DFT results

Q: What does r2SCAN+rVV10 give for C4H6AgN3O3S in P-1?
A: The mean Bader basin volume V_Bader of Ag is 21.3 Å3, the mean Bader basin volume V_Bader of C is 8.9 Å3, the mean Bader basin volume V_Bader of O is 14.6 Å3, the mean Bader basin volume V_Bader of N is 9.8 Å3, the mean Bader basin volume V_Bader of H is 5.4 Å3 and the mean Bader basin volume V_Bader of S is 23.4 Å3.

Q: What does r2SCAN+U give for Rb3CeF6 in Fm-3m?
A: The mean Bader basin volume V_Bader of Rb is 29.9 Å3, the mean Bader basin volume V_Bader of Ce is 18.0 Å3 and the mean Bader basin volume V_Bader of F is 20.8 Å3.